DFT results

We ran BLYP on WMoSi2C4 [P3m1] and found that its density of states within about 0.2 eV of the Fermi level is 0.492 states/eV per atom.